RPBE on r²SCAN geometries gives B on Zr's site in amorphous Ru50Zr50 (mean over sites) (remark: the same calculation in r2SCAN missed its lab check; a learned potential made the glass; some hops differ from the host atom's; only 1 site gave a value; sites were chosen for an easy hop of the host's atom) a ΔE_a vs Zr self-diffusion, vacancy hop (barrier difference − binding) of 0.48 eV.
PBEsol on r²SCAN geometries gives Ag substituting for Zr in amorphous Ru50Zr50 (avg. over sites) (remark: the same calculation in r2SCAN missed its lab check; a learned potential made the glass; some hops end in hardly any well; only 1 site gave a value; sites were chosen for an easy hop of the host's atom) a ΔE_a vs Zr self-diffusion, vacancy hop (barrier difference − binding) of 0.05 eV.